Computed values

At the PET-OMAD-S (machine-learned potential) level, a (11-20)-oriented surface of Mg2 S3 Te2 Zn3 [R3m, rhombohedral] (6.1 Å film) shows a specific surface energy of 0.40 J m⁻².
At the SCAN+rVV10 level, Mn1 Pt1 S3 Se1 [Pm, monoclinic] (remark: not the ground state) shows a max. atomic spin moment ms of 3.180 μB and an enthalpy of mixing ΔH_mix from the P2/m end members MnPtSe4 and MnPtS4 of 4.534 meV atom⁻¹.
According to HSE06, a (11-20)-oriented surface of Cl6 Cs1 Re1 [R-3, rhombohedral] (9.3 Å film) has a calculated band-gap energy of 1.15 eV.
According to HSE06, a (11-20)-oriented surface of Hg3 Mg1 Se1 Te3 [R3m, rhombohedral] (6.8 Å film) has a calculated min. direct gap of 1.685 eV.
According to PBEsol, a (100)-oriented surface of Cd1 Hg2 Te5 Zn2 [C2, monoclinic] (15.0 Å film) has a CBM depth below vacuum of 4.35 eV.
At the r²SCAN level, a (100) film of InAlO3 (about 10 Å thick (on the ordered crystal's own axes)) shows an ionization potential of 7.05 eV.
According to r²SCAN, a Pb substitutional on Ga in Ga2 Rh1 Sr6 [P31m, trigonal] (1 in 6) has a DOS within ~0.4 eV of EF of 0.658 states/eV per atom.
According to LDA, Ir6 Ti5 Zn1 [Immm, orthorhombic] has a DOS within ~0.4 eV of EF of 0.702 states/eV per atom.